Simulation summary

Within r²SCAN on HSE06 geometries, Sc substituting for Hf complexed with an interstitial H atom in ferroelectric orthorhombic hafnium oxide (charge -1, spin 1/2, about C1 symmetry, nucleus: Hf with 7 O at 2.05 to 2.22 Å, 4.68 Å from the atom with the most spin) (remark: hardly checked against measurements for such a metal; this charge is never the stable one; the electron may be partly the host's own; the orbital term is left out, and may be large; the isotropic part lacks core polarization) is found to have an isotropic ¹⁷⁷Hf hyperfine coupling a of 30.1 MHz and an axial ¹⁷⁷Hf hyperfine coupling b (A∥ = a + 2b) of 0.79 MHz.